{"formula": "SnGe3Se4", "case": "sheet", "xc": "HSE06@PBE", "remark": "doubtful", "ionization energy [eV]": 4.70}
{"formula": "PbS", "sg": "P63mc", "case": "(10-10) surface, 7.1 Å film", "xc": "HSE06 hybrid DFT", "ionization energy [eV]": 5.41, "expt.": "PbS (Fm-3m): ionisation energy 5 eV (photoemission threshold)"}
{"formula": "Sb2STe2", "sg": "R3m, no. 160", "case": "nanosheet, 2 ML", "xc": "HSE06@PBE", "remark": "doubtful", "ionization energy [eV]": 4.31}
{"formula": "HfZrO4 (110) surface", "sg": "I41/a, no. 88", "case": "7.1 Å thick", "xc": "TPSS", "ionization energy [eV]": 5.78}
{"formula": "B1 MgO (110) surface", "case": "17.9 Å thick", "xc": "DFT-LDA", "ionization energy [eV]": 4.60, "expt.": "MgO (Fm-3m): ionisation energy 6.7 eV (MIES)"}
{"formula": "anatase HfO2 (100) surface", "case": "4.0 Å thick", "xc": "DFT (PBEsol)", "ionization energy [eV]": 6.97}
{"formula": "Pb4SnSe5 (11-20) surface", "sg": "R-3m, no. 166", "case": "8.6 Å thick", "xc": "DFT (PBE)", "ionization energy [eV]": 4.56}
{"formula": "wurtzite InP", "sg": "P63mc", "case": "(10-10) surface, 7.3 Å film", "xc": "DFT (PBEsol)", "ionization energy [eV]": 5.22, "expt.": "InP (F-43m): ionisation energy 5.7 eV (photoemission threshold)"}